## ordered GeSe₀.₂₅S₀.₇₅ (P1̄, No. 2), Pb substitutional on Ge, ordered-alloy cell, site 2i, S coordination number 3, mean interatomic distance to these S atoms 2.44 Å
r²SCAN+rVV10 results
d_min(Pb–S), q = 0: 2.76 Å
off-centre displacement of the Pb atom at charge 0: 0.25 Å